Simulation summary

BaCu2In (space group R-3m), Sn substituting for In, 1 in 8
functional: DFT (r2SCAN)
lattice constant a: 4.518 Å
lattice constant c: 17.05 Å
mean distance from the doped site to its 6 nearest neighbours: 2.636 Å
change in volume per atom: -0.135 %

La5In3 (space group I4/mcm)
functional: DFT (r2SCAN)
volume: 33.1 Å³ per atom

Mg2AuAg (space group Fm-3m), (110) surface, 13.9 Å film
functional: DFT-LDA
density of states within about 0.2 eV of the Fermi level: 0.324 states/eV per atom

Y2Pd6B (space group Fm-3m), neutral Y-site vacancy (V(Y)), 36 atoms per supercell, pure elements as reference
functional: r2SCAN-L
remark: doubtful: it includes the strain energy of another functional's geometry
formation energy: 2.44 eV

Cs2PbSbH (space group P21/m), (010) facet, 13.9 Å thick
functional: PBEsol+D3(BJ)
remark: doubtful: it includes the strain energy of another functional's geometry
surface energy: 0.52 J/m²

Bi3Sb3S2Te7 (space group P1), ultrathin sheet, layer count 2
functional: HSE06+D3
calculated smallest direct gap: 1.042 eV

TiNbGaC (space group P-3m1), neutral C-site vacancy (V(C)) (next to 6 Nb), 32 atoms per supercell, pure elements as reference
functional: DFT (r2SCAN)
formation energy: 2.97 eV

ZrO2 (space group Pca21), (110) facet, 10.9 Å thick
functional: DFT-LDA
remark: doubtful: it includes the strain energy of another functional's geometry
surface energy: 1.74 J/m²
experimental value: ZrO2 (monoclinic, P21/c): mean surface energy 2.9 J/m² (surface enthalpy, hydrated surface, averaged over facets, calorimetry on nanoparticles)

Mg6S5Te (space group C222)
functional: DFT (r2SCAN)
electron effective mass: 0.32 electron masses

MgYAlGe2 (space group P3m1), Li substituting for Mg, 25% Li
functional: HSE12
density of states within about 0.4 eV of the Fermi level: 0.149 states/eV per atom

PdSe2 (space group Pa-3), Lu substituting for Pd, 1 in 8
functional: DFT-LDA
remark: doubtful: it includes the strain energy of another functional's geometry
substitution energy: -2.03 eV

Pt2Pd8Bi (space group C2/m), (100) facet, 13.8 Å thick
functional: HSEsol
density of states within about 0.2 eV of the Fermi level: 0.636 states/eV per atom

Cs2BaSn2Te4 (space group C2/m), neutral Sn-on-Te antisite (7-fold site), 27-atom cell
functional: TASK
net spin moment of the cell: 2 μB
largest spin moment on one atom: 0.749 μB

InSn (space group Pmmn), (001) facet, 13.4 Å thick
functional: DFT-LDA
density of states within about 0.2 eV of the Fermi level: 0.413 states/eV per atom

TiNi4Al5 (space group P4/mmm)
functional: DFT (PBEsol)
elastic constant C33: 218.1 GPa
elastic constant C44: 127.1 GPa
Poisson's ratio (Hill average): 0.272
longitudinal speed of sound in a polycrystal: 6.991 km/s
transverse speed of sound in a polycrystal: 3.911 km/s
elastic Debye temperature: 558.1 K

Ba5Pd2Sn (space group Fmmm), K on the Ba site (K(Ba)) (site 3 of 3), 1 of 20 replaced
functional: DFT-LDA
remark: doubtful: it includes the strain energy of another functional's geometry
substitution energy: 0.67 eV